At the r2SCAN with spin–orbit coupling level, hole transport in zirconium phosphite in P-3, no. 147 shows a maximum S²σ/τ at 300 K of 10 ×10¹⁰ W/(m K² s), a maximum S²σ/τ at 600 K of 20 ×10¹⁰ W/(m K² s) and a maximum S²σ/τ at 900 K of 26 ×10¹⁰ W/(m K² s).

At the r2SCAN and r2SCAN+rVV10 level, Rb2ZnP2Se6 in P-1 shows a static k value of 7.5.

At the r2SCAN level, YPtAs in P63/mmc shows a high-frequency edge of the phonon DOS of 252 1/cm, a first moment of the normalized phonon density of states of 130 1/cm, a Θ_D from the first moment of the phonon DOS of 250 K, a largest phonon DOS gap of 31 1/cm, a ZPE of 24.3 meV atom⁻¹ and a specific isochoric heat capacity c_v at T = 298 K of 0.200 J/g·K.

At the r2SCAN with spin–orbit coupling level, hole transport in Cu2 Hg1 S2 Si1 Te2 in C2, no. 5 (remark: The undoped crystal's own electrons and holes change the coefficient by 10 μV/K or more up to 10¹⁸ per cm³ at 600 K and up to 10¹⁹ at 900 K, and the second set's often at heavier doping and lower temperature too. Those values, of which some even have their sign reversed, hang on the gap, and on giving electrons and holes the same relaxation time. r2SCAN usually makes a gap too narrow. HSE06 gives these bands a gap of 0.96 eV) shows a maximum S²σ/τ at 300 K of 16 ×10¹⁰ W/(m K² s), a maximum S²σ/τ at 600 K of 39 ×10¹⁰ W/(m K² s) and a maximum S²σ/τ at 900 K of 57 ×10¹⁰ W/(m K² s).

According to r2SCAN, barium strontium fluoride (BaSr3F8) in Pm-3m, no. 221 has an ion-clamped dielectric constant of 2.19, a lattice contribution to the static dielectric constant of 4.83, a refraction index of 1.48, a birefringence of 0.000, a normal-incidence reflectivity from ε_∞ of 0.038 and an optical polarizability of 13.9 Å³ per formula unit.

At the r2SCAN+U level, barium manganese hafnium oxide (Ba3Mn2HfO9) in P6_3/mmc, no. 194 (T = 300 K) shows a cubic anharmonic force as a percentage of the harmonic force at classical thermal displacements of 13, a four-phonon percentage of the total scattering rate of heat-carrying phonons of 5 and a percentage of κ_lat carried by phonon coherences of 7.

According to r2SCAN, cobalt gallium boride (Co21Ga2B6) in Fm-3m, no. 225 (remark: without LO-TO splitting) has a highest Γ-point phonon frequency of 576 1/cm.

At the HSE06 level, barium strontium titanium oxide (Ba3SrTi4O12) in I4mm, no. 107 shows an ion-clamped dielectric constant of 4.98, a refraction index of 2.23, a birefringence of 0.088, a normal-incidence reflectivity from ε_∞ of 0.145 and an optical polarizability of 34.6 Å³ per formula unit.

At the r2SCAN level, La6 O12 Sb4 Se3 in Fd-3m, no. 227 shows a high-frequency edge of the phonon DOS of 654 1/cm, a first moment of the normalized phonon density of states of 255 1/cm, a Θ_D from the first moment of the phonon DOS of 489 K, a largest phonon DOS gap of 38 1/cm, a ZPE of 47.4 meV atom⁻¹ and a specific isochoric heat capacity c_v at T = 298 K of 0.305 J/g·K.

Experiment gives FeSi2 (P4/mmm) a bulk modulus of 182 GPa (α). According to r2SCAN, tetragonal iron disilicide has a rate of change of the top mode's frequency with pressure of 4.3 cm-1/GPa, a mode Grüneisen parameter γ of the highest optical phonon of 1.49, a γ_min for phonon modes with ω ≥ 50 cm-1 of 1.03 and a K of 193 GPa.

At the r2SCAN level, Ca3Mg2Cu2P4 in P-3m1 (at 600 K) shows a 50% quantile of the κ_L-weighted phonon frequency distribution for a 100 nm grain size of 91 1/cm and a 90% quantile of the κ_L-weighted phonon frequency distribution for a 100 nm grain size of 184 1/cm.

At the r2SCAN+rVV10 level, barium strontium antimonide (BaSr2Sb2) in P-3m1, no. 164 (T = 300 K) shows a lattice thermal conductivity along the a axis of 1.7 W/m·K, a κ_L along b of 1.7 W/m·K and a lattice part of the thermal conductivity along c of 2.1 W/m·K.

According to r2SCAN, calcium platinum oxide (Ca2PtO4) in Pbam, no. 55 (T = 300 K) has a median group velocity v_g of the heat carriers in the most thermally resistive direction of 2.0 km s⁻¹ and a κ-weighted median phonon lifetime for transport along the least conductive direction of 10 ps.

At the r2SCAN level, Ca1 Na2 O12 P4 in P4/nbm, no. 125 (T = 300 K) shows a κ_ph of 2.6 W/m·K, an isotopically pure κ_ph of 2.6 W/m·K, a lattice thermal conductivity at a grain size of 100 nm of 2.3 W/m·K, a lattice heat diffusivity of 1.2 mm²/s, a heat capacity at constant volume (C_v) of 2.24 MJ/(m³ K) and an anharmonic linewidth/frequency (heat-capacity-weighted, %) of 2.7.

At the r2SCAN with spin–orbit coupling level, holes in Cs4PbCl6 in R-3c (remark: The holes are so heavy that they may hop rather than move in bands, which the calculation assumes) shows an absolute Seebeck coefficient S(T = 600 K) at doping level N = 1e+18 cm⁻³ of 761 uV/K, an absolute Seebeck coefficient S(T = 600 K) at doping level N = 1e+19 cm⁻³ of 562 uV/K, an absolute Seebeck coefficient S(T = 600 K) at doping level N = 1e+20 cm⁻³ of 363 uV/K and an absolute Seebeck coefficient S(T = 600 K) at doping level N = 1e+21 cm⁻³ of 154 uV/K.

At the r2SCAN level, intermetallic LaAuSn in F-43m, no. 216 (T = 300 K) shows an ω at 50% κ_ph accumulation of 25 1/cm and an ω at 90% κ_ph accumulation of 107 1/cm.

At the r2SCAN with spin–orbit coupling level, hole transport in Ga2 S1 Te3 Zn1 in P1, no. 1 shows an absolute Seebeck coefficient S(T = 600 K) at doping level N = 1e+18 cm⁻³ of 565 uV/K, an absolute Seebeck coefficient S(T = 600 K) at doping level N = 1e+19 cm⁻³ of 371 uV/K, an absolute Seebeck coefficient S(T = 600 K) at doping level N = 1e+20 cm⁻³ of 205 uV/K and an absolute Seebeck coefficient S(T = 600 K) at doping level N = 1e+21 cm⁻³ of 99 uV/K.

According to HSE06 with spin–orbit coupling, electrons in LaGaO3 in I4/mcm has an absolute Seebeck coefficient S(T = 600 K) at doping level N = 1e+18 cm⁻³ of -510 uV/K, an absolute Seebeck coefficient S(T = 600 K) at doping level N = 1e+19 cm⁻³ of -314 uV/K and an absolute Seebeck coefficient S(T = 600 K) at doping level N = 1e+20 cm⁻³ of -136 uV/K.

At the r2SCAN level, Bi10O12(SeO4)3 in C2 (remark: without LO-TO splitting) shows a highest Γ-point phonon frequency of 865 1/cm.

According to r2SCAN+rVV10, Pd3V2S8 in P-3m1 (at 300 K) has a cubic anharmonic force as a percentage of the harmonic force at classical thermal displacements of 18, a four-phonon percentage of the total scattering rate of heat-carrying phonons of 10 and a percentage of κ_lat carried by phonon coherences of 3.

At the r2SCAN level, barium palladium oxide (Ba4PdO6) in R-3c, no. 167 shows a hull distance of 0.0 meV atom⁻¹, a cohesive energy of 4.98 eV atom⁻¹ and a ρ of 6.51 g cm⁻³.

At the r2SCAN with spin–orbit coupling level, electrons in BaCaPb in Pnma (remark: The undoped crystal's own electrons and holes change the coefficient by 10 μV/K or more up to 10¹⁹ per cm³ at 600 K and up to 10²⁰ at 900 K, and the second set's often at heavier doping and lower temperature too. Those values hang on the gap, and on giving electrons and holes the same relaxation time. r2SCAN usually makes a gap too narrow. HSE06 gives these bands a gap of 0.38 eV) shows an absolute Seebeck coefficient S(T = 300 K) at doping level N = 1e+18 cm⁻³ of -377 uV/K, an absolute Seebeck coefficient S(T = 300 K) at doping level N = 1e+19 cm⁻³ of -189 uV/K, an absolute Seebeck coefficient S(T = 300 K) at doping level N = 1e+20 cm⁻³ of -61 uV/K and an absolute Seebeck coefficient S(T = 300 K) at doping level N = 1e+21 cm⁻³ of -51 uV/K.

At the r2SCAN+rVV10 level, lead sulfide (Pb6S5) in C2/m, no. 12 (remark: has imaginary modes) shows a lowest phonon frequency ω_min (imaginary shown as negative) of -51 1/cm.

At the r2SCAN level, magnesium zinc arsenide (MgZn2As2) in P-3m1, no. 164 (T = 300 K) shows a grain-interior phonon thermal conductivity parallel to a at 100 nm grain size of 2.2 W/m·K, a lattice thermal conductivity along the b axis within a single 100 nm grain of 2.2 W/m·K and a lattice contribution to the thermal conductivity along c within one grain of size 100 nm of 1.4 W/m·K.

According to r2SCAN with spin–orbit coupling, electrons in SrAg2SnSe2S2 in C2 (remark: The undoped crystal's own electrons and holes change the coefficient by 10 μV/K or more up to 10¹⁸ per cm³ at 600 K and up to 10¹⁹ at 900 K, and the second set's often at heavier doping and lower temperature too. Those values hang on the gap, and on giving electrons and holes the same relaxation time. r2SCAN usually makes a gap too narrow. HSE06 gives these bands a gap of 0.83 eV) has an absolute Seebeck coefficient S(T = 600 K) at doping level N = 1e+18 cm⁻³ of -307 uV/K, an absolute Seebeck coefficient S(T = 600 K) at doping level N = 1e+19 cm⁻³ of -237 uV/K, an absolute Seebeck coefficient S(T = 600 K) at doping level N = 1e+20 cm⁻³ of -88 uV/K and an absolute Seebeck coefficient S(T = 600 K) at doping level N = 1e+21 cm⁻³ of -66 uV/K.

According to r2SCAN, Ca6Sn2ON in Fm-3m has a plasma frequency of 2.9 eV, a v_F,rms of 0.40 ×10⁶ m/s, a ħω_ln of 17 meV, an α²F(ω)/ω-weighted RMS phonon energy of 23 meV, a λ⟨(ħω)²⟩ of 120 meV² and a median phonon energy weighted by α²F(ω)/ω of 17 meV.

At the r2SCAN level, ditantalum pentoxide in Pmmn, no. 59 shows a tantalum phonon band centre of 189 1/cm and an oxygen phonon band centre of 439 1/cm.

According to r2SCAN, As1 Ho1 S1 in Pnma, no. 62 (T = 600 K) has a cubic anharmonic force as a percentage of the harmonic force at classical thermal displacements of 23, a four-phonon percentage of the total scattering rate of heat-carrying phonons of 16 and a percentage of κ_lat carried by phonon coherences of 4.

At the r2SCAN level, calcium bromapatite (Ca5(PO4)3Br) shows a frequency of the strongest IR mode of 1016 1/cm, an intensity of the strongest infrared line of 4294 km/mol, a total integrated IR intensity of 13213 km/mol and a max. polar LO freq. of 1122 1/cm.

According to r2SCAN, silver magnesium platinum oxide (AgMgPt2O6) in Cmmm, no. 65 (T = 600 K) has a cubic anharmonic force as a percentage of the harmonic force at classical thermal displacements of 18, a four-phonon percentage of the total scattering rate of heat-carrying phonons of 18 and a percentage of κ_lat carried by phonon coherences of 5.

At the HSE06 with spin–orbit coupling level, conduction electrons in barium scandium oxide (Ba3Sc2O6) in I4/mmm, no. 139 shows an absolute Seebeck coefficient S(T = 300 K) at doping level N = 1e+18 cm⁻³ of -539 uV/K, an absolute Seebeck coefficient S(T = 300 K) at doping level N = 1e+19 cm⁻³ of -341 uV/K, an absolute Seebeck coefficient S(T = 300 K) at doping level N = 1e+20 cm⁻³ of -144 uV/K and an absolute Seebeck coefficient S(T = 300 K) at doping level N = 1e+21 cm⁻³ of -20 uV/K.

At the r2SCAN with spin–orbit coupling level, conduction electrons in F1 O10 Rb2 Sc1 Si4 in I4/m, no. 87 shows an absolute Seebeck coefficient S(T = 600 K) at doping level N = 1e+18 cm⁻³ of -502 uV/K, an absolute Seebeck coefficient S(T = 600 K) at doping level N = 1e+19 cm⁻³ of -307 uV/K, an absolute Seebeck coefficient S(T = 600 K) at doping level N = 1e+20 cm⁻³ of -137 uV/K and an absolute Seebeck coefficient S(T = 600 K) at doping level N = 1e+21 cm⁻³ of -81 uV/K.